Simulation summary

| Compound | Space group | System | Theory | Remark | Result |
|---|---|---|---|---|---|
| RuSi (ruthenium monosilicide) | Pm3̄m | in compression along [111], other stresses relaxed | r2SCAN meta-GGA | past the first instability in r2SCAN | transverse strain ε_⊥ orthogonal to [11̄0] and the load under an applied compressive strain of 12% 4.4 %; transverse strain ε_⊥ orthogonal to [11̄0] and the load under an applied compressive strain of 14% 5.1 %; transverse strain ε_⊥ orthogonal to [11̄0] and the load under an applied compressive strain of 16% 5.8 %; transverse strain ε_⊥ orthogonal to [11̄0] and the load under an applied compressive strain of 18% 6.5 %; transverse strain ε_⊥ orthogonal to [11̄0] and the load under an applied compressive strain of 20% 7.3 %; transverse strain ε_⊥ orthogonal to [11̄0] and the load under an applied compressive strain of 22% 8.1 % |
| TiN | Fm-3m | ordered alloy with Cr on 1 of 8 Ti sites, neutral Ti7CrN8 cell of symmetry Fm-3m, in tension along [100], other stresses relaxed | r2SCAN meta-GGA | the structure may change to another form before the highest stress; the magnetic moment jumps along the path | lateral strain in the [010] direction at 22.5% elongation -3.0 %; lateral strain in the [010] direction at 25% elongation -3.2 % |
| NiAl (nickel monoaluminide) | Pm3̄m | in tension along [221], other stresses relaxed | r2SCAN meta-GGA | - | transverse strain perpendicular to the loading direction and to [11̄0] at 1% tensile strain -0.5 %; transverse strain perpendicular to the loading direction and to [11̄0] at 2.5% tensile strain -1.3 %; transverse strain perpendicular to the loading direction and to [11̄0] at 5% tensile strain -2.4 %; transverse strain perpendicular to the loading direction and to [11̄0] at 7.5% tensile strain -3.3 % |